Ni-Al compound NiAl5 in P-3m1, (11-20)-oriented surface, 8.4 Å thin film by DFT (PBEsol) -> density of states within about 0.2 eV of the Fermi level 0.421 states/eV per atom
Ca2Rh2Sb in C2/c, (100) surface, 19.2 Å film by optPBE-vdW -> density of states within about 0.2 eV of the Fermi level 0.374 states/eV per atom
V-W-Cr compound VW2Cr3 in P4/mmm, (101)-oriented surface, 11.2 Å thin film by HSE06 hybrid DFT -> density of states within about 0.2 eV of the Fermi level 0.551 states/eV per atom
Hf2MoPtSi2 in Pmc21, (110) surface, 10.1 Å film by DFT (PBEsol) -> density of states within about 0.2 eV of the Fermi level 0.698 states/eV per atom